Computed values

SnSiGe2 (No. 25); PET-OMat-S (machine-learned potential); V/N 25.9 Å3/atom
Ga2S2Se (I41md); DFT-PBEsol; formation energy -0.64 eV atom⁻¹